Computed values

| Crystal | Symmetry | System | Method | Remark | Result |
|---|---|---|---|---|---|
| Pt3CoPd4Fe | Cm | - | HISS | doubtful: it includes the strain energy of another functional's geometry | energy of mixing from FePd4Pt4 and FePd4Co4 in the C2/m structure -71.43 meV/atom |
| GaCoIrSc | F-43m | - | BEEF-vdW | doubtful: it includes the strain energy of another functional's geometry | formation energy -0.60 eV per atom |
| Zr2YN3 | I4/mmm | (001)-oriented surface, 13.9-Å-thick slab | r2SCAN | - | theoretical band gap 0.00 eV |
| Sc2AsSe | P6_3/mmc | vanadium incorporated on the scandium sublattice, site fraction 1/16 | HSE06 | - | density of states within about 0.4 eV of the Fermi level 0.333 states/eV per atom; spin polarisation near the Fermi level -4.84 %; net spin moment of the cell 2.553 μB; largest spin moment on one atom 2.575 μB |